Q: What does DFT-HSE06 give for Rh2Nb in Fd-3m?
A: The calculated band gap Eg is 0.00 eV.

Q: What does HSEsol give for NiCo2Fe5 in R3m?
A: The calculated band gap Eg is 0.00 eV.

Task: estimate the DFT-HSE06 result for a two-dimensional structure of ScSbSe3.
Answer: calculated band gap Eg 1.62 eV

Task: estimate the HSE06+D3 result for C24H18N6 in P-1 (+2.4% biaxial strain in the (010) plane, other dimensions held).
Answer: calculated band gap Eg 0.58 eV

Task: estimate the DFT-HSE06 result for cubic GaSb (-1.6% biaxial strain in the (001) plane).
Answer: calculated band gap Eg 0.70 eV
As measured, unstrained GaSb (zinc blende, F-43m) has a band gap of 0.73 eV (300 K, direct).

Task: estimate the DFT-HSE06 result for BeHg4Se5 in I-4 (+1.6% biaxial strain in the (100) plane).
Answer: calculated band gap Eg 0.48 eV

Q: What does MN15-L give for HfTi2C2 in P3m1?
A: The calculated band gap Eg is 0.00 eV.

Task: estimate the DFT-r2SCAN result for Cu2LaSrGe12 in I4/mmm (-1% biaxial strain in the (100) plane).
Answer: calculated band gap Eg 0.00 eV

Q: What does DFT-HSE06 give for Al2Cu4Ni in R-3m (+2.4% uniaxial strain along [11-20])?
A: The calculated band gap Eg is 0.00 eV.

Task: estimate the r2SCAN+SOC result for Al3Y2Si2 in C2/m (-2.4% biaxial strain in the (100) plane).
Answer: calculated band gap Eg 0.00 eV

Task: estimate the GW (G0W0 from HSE06) result for In2O3 in Cmc21 (-3% biaxial strain in the (001) plane).
Answer: calculated band gap Eg 3.52 eV
In experiments on unstrained In2O3 (Ia-3), the band gap is 2.8 eV (indirect).

Q: What does rev-vdW-DF2 give for Sn2TaSSe5 in P3m1?
A: The calculated band gap Eg is 0.00 eV.

Q: What does r2SCAN+SOC give for Lu2Pd5B4 in Fmmm?
A: The calculated band gap Eg is 0.00 eV.

Q: What does CAM-B3LYP give for B6P5Sb in Cm?
A: The calculated band gap Eg is 4.16 eV.

Task: estimate the DFT-PBEsol result for AlGa4InN6 in P3.
Answer: calculated band gap Eg 1.75 eV

Task: estimate the DFT-HSE06 result for Mo3W4 in R-3m (+1.2% biaxial strain in the (0001) plane).
Answer: calculated band gap Eg 0.00 eV

Q: What does DFT-HSE06 give for Sc4In3N7 in I4/mmm (at 3 GPa)?
A: The calculated band gap Eg is 1.51 eV.

Q: What does WC give for Mg2Sb2O7 in C2/m?
A: The calculated band gap Eg is 2.15 eV.

Q: What does DFT-HSE06 give for Ni2ZrHfSi4 in P4mm (at 6 GPa)?
A: The calculated band gap Eg is 0.00 eV.

Task: estimate the HSEsol result for In2AgMnTe4 in I-42m (+1.5% biaxial strain in the (001) plane).
Answer: calculated band gap Eg 0.00 eV

Q: What does OFR2 give for Ni4PdCo2Ru in Pmmm?
A: The calculated band gap Eg is 0.00 eV.

Q: What does DFT-PBEsol give for Pt3AgCd2 in P4/mmm (on the lattice of Pt3AgZn2)?
A: The calculated band gap Eg is 0.00 eV.

Task: estimate the WC result for FeMn in Cmme.
Answer: calculated band gap Eg 0.00 eV

Task: estimate the HSE12s result for zinc-blende CdSe (+2.4% biaxial strain in the (110) plane, other dimensions held).
Answer: calculated band gap Eg 1.42 eV
Measurements on unstrained CdSe (zincblende, F-43m) find a band gap of 1.7 eV (300 K).

Q: What does DFT-HSE06 give for Mn6FeInO2 in Fm-3m (-3.6% biaxial strain in the (001) plane)?
A: The calculated band gap Eg is 0.00 eV.

Task: estimate the r2SCAN+rVV10 result for Ni9PtFe2 in P4/mmm.
Answer: calculated band gap Eg 0.00 eV

Task: estimate the HISS+SOC result for Ge6H12N3OP in R3m.
Answer: calculated band gap Eg 4.36 eV

Task: estimate the DFT-HSE06 result for GeMoSe3Te in Pm (on the lattice of SnMoSe3Te).
Answer: calculated band gap Eg 0.00 eV

Q: What does HISS give for HfFeH in Pmma?
A: The calculated band gap Eg is 0.00 eV.

Q: What does DFT-HSE06 give for SiSe2 in P2_1/c (-1% uniaxial strain along [010])?
A: The calculated band gap Eg is 3.21 eV.
In the lab, unstrained SiSe2 (phase not stated) shows a band gap of 2.4 eV.

Q: What does DFT-HSE06 give for WZnS4 in P2/c?
A: The calculated band gap Eg is 0.00 eV.

Q: What does DFT-HSE06 give for FeB-type TiSi (+1.2% shear strain between [001] and [100])?
A: The calculated band gap Eg is 0.00 eV.
Experiment gives unstrained TiSi (Pnma) a band gap of 0 eV (metallic, no gap).